Within DFT (r2SCAN), Si at the Σ5 (001) twist grain boundary in fcc Ir (substituting on the most open Ir site, one solute atom per 0.74 nm²) (remark: this method missed its lab check) is found to have a segregation energy from a substitutional site in bulk Ir (negative if bound) of 0.10 eV.
S at the coincidence interface of Ir(111) with TiN(001) (substituting for Ir 0.8 Å from the interface plane, one solute atom per 1.02 nm², matched at 16:11 surface cells, rotated by 4.3°, TiN strained by 3.6% and 0.3%) was studied in DFT (r2SCAN) (remark: not checked against measurements; an idealized interface, with no sites tried inside the TiN), where its segregation energy from a substitutional site in bulk Ir (negative if bound) equals -1.34 eV.